Computed values

At the RPBE level, S substituting for Co at the coincidence interface of Si-terminated CoSi2(111) with N-terminated wurtzite AlN(000-1) (interfacial solute density of one atom per 1.10 nm², 9:13 surface cells in coincidence at 13.9°, AlN side strained by 0.7% and 0.7%) (remark: the same calculation in r2SCAN missed its lab check; an idealized interface, with no sites tried inside the AlN; the conductor would break within itself first) shows a free-surface minus interface segregation energy per solute atom (Rice-Wang, negative = embrittling), with the solute on the CoSi<sub>2</sub> fracture surface of -1.43 eV. According to HSE06 (relaxed in HSE06), N on O's site in amorphous Ga-Zn oxide (Ga:Zn = 2:1) (at an O site originally bonded to Ga at 1.85 Å, Ga at 1.92 Å, Zn at 2.20 Å, Zn at 2.24 Å) (remark: a learned potential made the glass; not checked against measurements, and a related check on crystals missed; the RPA puts such levels lower in energy; one site in one model; may include the glass's own relaxation) has a (-1/+1) transition level below the conduction band of 1.49 eV.